amorphous In-Ga-O with In:Ga = 2:1, O atom (bonded to 3 In and 1 Ga; 2.50 Å from the defect) at an O vacancy holding two H (charge +2; as one H on metal and a hydroxyl; the missing O was bonded to 4 In; nearest metals In at 2.1 Å, In at 2.2 Å, In at 2.3 Å, In at 2.6 Å and In at 3.6 Å)
functional: HSE06 on r2SCAN geometries
remark: such values missed their lab check; a learned potential made the glass
¹⁷O QCC (C_Q): 2.59 MHz

amorphous In-Ga-O with In:Ga = 3:1, O atom (bonded to 2 In and 1 Ga; 3.41 Å from the defect) at an O vacancy (charge 0; the missing O was bonded to 2 In and 1 Ga; nearest metals Ga at 1.6 Å, In at 2.0 Å, In at 2.6 Å, In at 2.9 Å and In at 3.7 Å)
functional: LAK on r2SCAN geometries
remark: such values missed their lab check; a learned potential made the glass
¹⁷O QCC (C_Q): 5.56 MHz

amorphous InGaZnO_x (In/Ga/Zn molar ratio 5/1/6), O atom (bonded to 2 In and 1 Zn at 1.93 to 2.19 Å), pristine, quenched model 3
functional: HSE06 on r2SCAN geometries
remark: such values missed their lab check; a learned potential made the glass
¹⁷O QCC (C_Q): 4.48 MHz

amorphous In-Ga-O with In:Ga = 1:1, O atom (neighbours In at 2.11 Å (which has 4 O), In at 2.11 Å (6 O), In at 2.12 Å (6 O); 2.83 Å from the defect) at an O vacancy holding one H (charge -1; as H on metal; the missing O was bonded to 2 In and 1 Ga; nearest metals In at 1.8 Å, In at 2.1 Å, Ga at 2.1 Å, In at 3.7 Å and Ga at 3.7 Å)
functional: LAK on r2SCAN geometries
remark: such values missed their lab check; a learned potential made the glass; metals trap two of the electrons, and in HSE06 such forms are almost never as stable as charge +1
¹⁷O QCC (C_Q): 3.95 MHz
η_Q: 0.57

amorphous In-Ga-Zn oxide (In:Ga:Zn = 10:1:1), O atom (bonded to 2 In and 1 Ga; 2.78 Å from the defect) at an O vacancy holding two H (charge +2; as one H on metal and a hydroxyl; the missing O was bonded to 3 In; nearest metals In at 1.8 Å, In at 2.3 Å, In at 2.3 Å, In at 3.2 Å and In at 3.6 Å)
functional: HSE06 on r2SCAN geometries
remark: such values missed their lab check; a learned potential made the glass
¹⁷O QCC (C_Q): 5.94 MHz

amorphous InGaZnO4, O atom (bonded to 2 In and 2 Zn; 2.81 Å from the defect) at an O vacancy holding one H (charge -1; as H on metal; the missing O was bonded to 3 In and 1 Ga; nearest metals Ga at 1.5 Å, Zn at 1.9 Å, Ga at 2.2 Å, Zn at 3.2 Å and Ga at 3.3 Å)
functional: HSE06 on r2SCAN geometries
remark: such values missed their lab check; a learned potential made the glass; metals trap two of the electrons, and in HSE06 such forms are almost never as stable as charge +1
¹⁷O QCC (C_Q): 4.01 MHz

amorphous InGaZnO_x (In/Ga/Zn molar ratio 4/2/3), O atom (bonded to 2 Ga and 1 Zn; 1.50 Å from the defect) at interstitial H (charge +1; as a hydroxyl; nearest metals Zn at 2.5 Å, Zn at 2.5 Å, In at 2.5 Å, Ga at 2.8 Å and Ga at 2.8 Å)
functional: HSE06 on r2SCAN geometries
remark: such values missed their lab check; a learned potential made the glass
¹⁷O QCC (C_Q): 3.99 MHz

amorphous Ga-Zn-O with Ga:Zn = 2:1, O atom (bonded to 2 Ga and 1 Zn at 1.85 to 1.99 Å), pristine, quenched model 2
functional: r2SCAN meta-GGA
remark: such values missed their lab check; a learned potential made the glass
¹⁷O QCC (C_Q): 5.41 MHz
η_Q: 0.43